Simulation summary

| formula | symmetry | system | theory | remark | result |
|---|---|---|---|---|---|
| TaNb2Mo5 | I4/mmm | neutral Mo-on-Nb antisite, 32-atom cell | HSE06 | - | density of states within about 0.4 eV of the Fermi level 0.449 states/eV per atom |
| La₃NTe₃ | C2/m | P_Te center (next to 5 La and 1 Te), 16.7% P doping | r2SCAN+D3(BJ)-ATM | - | net spin moment of the cell 1 μB; largest spin moment on one atom 0.362 μB |
| W₃S₄Te₂ | Cm | 2D slab, 2 monolayers | HSE06+D3(BJ) | doubtful | electron affinity 3.00 eV |
| HfSnPt2Se8 | C2/m | neutral Hf-on-Pt antisite, 24-atom cell, from the pure elements | r2SCAN | doubtful: it includes the strain energy of another functional's geometry | defect formation energy -2.17 eV |
| In₂Hf₆S | Fm3̄m | Sn_In center, substituted fraction x = 1/8 | vdW-DF2 | - | calculated gap between filled and empty levels 0.000 eV |
| YPtZnAl2 | I4mm | neutral Y vacancy, 25-atom cell | r2SCAN | - | density of states within about 0.4 eV of the Fermi level 0.461 states/eV per atom |
| AlNb₂C MAX phase | P6₃/mmc | Mo_Al center, substituted fraction x = 1/8 | r2SCAN+rVV10 | - | density of states within about 0.4 eV of the Fermi level 0.412 states/eV per atom |
| Ta5Mo3 | Pmm2 | - | r2SCAN+SOC | - | density of states within about 0.4 eV of the Fermi level 0.874 states/eV per atom |
| Ga2AlAsSb2 | C222 | Sn substituting for As, 12.5% Sn | r2SCAN | - | calculated widest gap near the Fermi level 0.577 eV; calculated gap between filled and empty levels 0.000 eV |
| Ti2Pd3Te8Se2 | P3m1 | Nb substituting for Ti (next to 3 Se and 3 Te), 1 in 6 | rVV10 | - | density of states within about 0.4 eV of the Fermi level 0.668 states/eV per atom |
| Ga₆NbTi | P4/mmm | Pb_Ga center (next to 8 Ga and 4 Nb), substituted fraction x = 1/24 | PBEsol | - | substitution energy 2.28 eV |
| HgCd₃Mg₂Te₆ | P4̄m2 | Be_Mg center, substituted fraction x = 1/8 | AK13 | - | calculated widest gap near the Fermi level 1.653 eV; calculated gap between filled and empty levels 1.653 eV |
| M-type GdTaO4 | C2/c | (110) surface, 14.4 Å film | r2SCAN | - | electron affinity 1.25 eV |
| NbW3S6Se2 | Imm2 | Mo substituting for W (next to 6 S), 1 in 6 | vdW-DF3-opt2 | doubtful: it includes the strain energy of another functional's geometry | substitution energy -0.22 eV |
| ScPt2In | P4/mmm | (110) surface, 21.9 Å film | r2SCAN | - | density of states within about 0.2 eV of the Fermi level 0.385 states/eV per atom |
| RhIr₂Cr | Ama2 | - | PET-OMat-S (machine-learned potential) | without LO-TO splitting | top optical phonon 238 cm⁻¹ |